- intermetallic TaNbIr₂Sn₂ [Pm]: DFT-r2SCAN ΔE_f -0.6 eV atom⁻¹
- V2Co9Ga [P4/mmm]: DFT-r2SCAN magnetic moment at the V site -1.18 μB, magnetic moment at the Ga site -0.07 μB
- HgAlTeI [P3m1]: r2SCAN+rVV10 E(VB) − E(VB−1) 0.00 eV
- intermetallic Ca₆ZnIn [I4/mmm]: DFT-r2SCAN resistivity–mean free path product along the worst axis 29.4 ×10⁻¹⁶ Ω m²
- Pd3Sn [Pmmn]: DFT-r2SCAN EFG V_zz (Sn) 2.62 ×10²¹ V/m², electric field gradient asymmetry η at the tin nucleus 0.54
- Y₆IrSe₅ (yttrium iridium selenide) [C2/m]: DFT-r2SCAN N(E_F) including spin-orbit coupling 0.58 per eV per atom
- Pt3Zn [I4/mmm]: DFT-r2SCAN mean imaginary part of the interband dielectric function from 800 to 2500 nm 62
- Pu₂MnH₆ (plutonium manganese hydride) [Fm3̄m]: DFT-r2SCAN magnetic moment at the Mn site -0.28 μB
- AgGaSnS₄ (silver gallium tin sulfide) [I4̄]: DFT-HSE06 calculated lowest direct bandgap 2.59 eV, calculated band gap with SOC 2.58 eV, calculated lowest direct energy gap with spin–orbit effects 2.58 eV
- C₁₈H₁₀BrFNNiS₁₀ [P1]: r2SCAN+rVV10 compression modulus 12 GPa
- intermetallic Y₂PdAu [P2₁/m]: DFT-r2SCAN ε″ (interband, 3 eV) 6.7, ε″ (interband, 5 eV) 5.3
- NaAgPdSe2 [Cmc21]: r2SCAN shifted to the HSE06 gap a-axis refractive index at 589 nm 4.44, refractive index along the b axis at 589 nm 3.67, refractive index along the c axis at 589 nm 3.33